DFT results

When Ta3NbPt8 (Immm) is calculated with DFT (PBEsol) (remark: doubtful: the cell and its end members may not have kept one structure), the ΔH_mix relative to TaPt2 (I4/mmm) and NbPt2 (I4/mmm) is 0.002 meV per atom.